RPBE at r2SCAN's lattice gives Cl on O's site in monoclinic ZrO2 (P21/c) (charge -1, at a 3-fold site of O, C1 symmetry) an average distance between the defect Cl atom and 2 neighboring Zr atoms of 2.448 Å.